O interstitial near the amorphous HfO2/monolayer WSe2 interface, 0.2 Å into the monolayer WSe2 from interface 1, bonded to 1 Hf + 1 Se at charge 0, bonded to 3 Hf at charge -2
functional: r2SCAN+rVV10
remark: one site in one model; shallow levels aren't counted; the defect moves or rebonds away from this site; its depth differs with its charge
q (stable for all EF in the 1L-WSe2 gap): -2 e